Computed values

Compound & Case & Theory & Remark & Charge state stable throughout the band gap of amorphous InGaZn$_4$O$_7$ [e] \\
\hline
Ti_Zn-H complex near the a-HfO$_2$/a-InGaZn$_4$O$_7$ interface & in the amorphous InGaZn$_4$O$_7$, 2.0 Å away from interface 1 & DFT (r2SCAN) & one site in one model; shallow levels aren't counted & 3 \\
substitutional Hf on an Zn site near the amorphous Al$_2$O$_3$/amorphous InGaZn$_4$O$_7$ interface & in the amorphous InGaZn$_4$O$_7$, 2.3 Å away from interface 1 & HISS & one site in one model; shallow levels aren't counted & 2 \\